First-principles data

1. α-cristobalite SiO2(101) with 4.9 single silanols per nm², reaction O-InMe2* + H2O2 → O-InMe(OMe)* + H2O (oxidant's insertion; following O-H* + InMe3 → O-InMe2* + CH4; the grafted In is bonded to one O and one OH of the surface), 1.63 nm² cell: rev-vdW-DF2//r²SCAN+rVV10 (remark: not checked against measurements; a higher saddle may lie on the way; other bonds change too) barrier height ΔE‡ referenced to the adsorbed reactant state 0.88 eV, barrier height measured from the separated reactants 0.09 eV, barrier for the reverse step from an intermediate 4.20 eV
2. clean Ge(111)-(2×2) with adatoms, reaction Si3H8(g) → Si3H7* + H* (dissociative adsorption; Si3H7 goes to the Ge rest atom and H to the Ge adatom) at an adatom and the nearest rest atom (bare Ge and bare Ge), surface supercell of 1.66 nm²: rev-vdW-DF2//r²SCAN+rVV10 (remark: r2SCAN+rVV10 missed its lab check on barriers) forward reaction barrier from the adsorbed state 0.70 eV, ETS − E(separated reactants) 0.24 eV, barrier for the reverse reaction 1.12 eV, ΔE‡_overall, largest rise from any state to a subsequent one 0.70 eV
3. NH2/NH-terminated β-Si3N4(0001) (6.0 and 6.0 nm⁻², respectively), reaction N-H* + BEt3 → N-BEt2* + C2H6 (first ligand exchange), simulation cell of area 1.50 nm²: HSE06-D3(BJ)//r²SCAN+rVV10 with a CCSD(T) cluster correction (remark: r2SCAN+rVV10 missed its lab check on barriers) barrier height ΔE‡ referenced to the adsorbed reactant state 1.75 eV, barrier height measured from the separated reactants 0.67 eV, Ea,rev (from adsorbed products) 2.50 eV, overall Ea (max. rise from any state to a later state, incl. desorption) 1.75 eV
4. fluorinated α-Al2O3(0001), with 10.2 F per nm², ligand transfer F* + Zn(C2H5)2 → C2H5* + ZnF(C2H5), which hands C2H5 to a top Al atom (originally bonded to 2 O and 2 F), 1.37 nm² cell: RPBE//r²SCAN+rVV10 (remark: r2SCAN+rVV10 missed its lab check on barriers; the starting site has a lower form) intrinsic barrier from the adsorbed state -0.05 eV, ETS − E_separated reactants 0.45 eV, Ea,rev (from the adsorbed products) 0.09 eV